Crystal	Symmetry	Case	Functional	Result
rhombohedral Al₄Co₃	R-3m, No. 166	-	r²SCAN	ρ_calc 5.32 g/cm3; decomposition energy ΔEd (compound minus competing phases) 99 meV per atom; cohesive energy (E_coh) 4.47 eV/atom; density of states at the Fermi level 0.66 per eV per atom
Ta2O2N	P1	no spin	r²SCAN	ρ_calc 11.66 g/cm3; cohesive energy (E_coh) 7.50 eV/atom; density of states at the Fermi level 0.008 per eV per atom